First-principles data

With Boltzmann equation in PET-MAD, on a structure that the potential relaxed and DFT didn't, we obtain for Hg₂BaP₂ (P-3m1) (temperature: 300) an average phonon thermal conductivity at 300 K from Boltzmann transport with an ML potential of 1.00 W/(m·K), a BTE-calculated κ_latt in the direction of easiest heat flow at 300 K (ML interatomic potential) of 1.18 W/(m·K), a lowest principal lattice thermal conductivity (LTC) at 300 K from a phonon BTE calculation with a machine learning potential (MLP) of 0.62 W/(m·K), a max-to-min anisotropy ratio of the phonon thermal conductivity at 300 K from BTE calculations with a machine-learned force field of 1.92, a κL,avg (300 K, isotopically pure, BTE, MLIP) of 1.00 W/(m·K) and a phonon ⟨Γ/ω⟩ at 300 K (MLIP, BTE) of 7.9 %.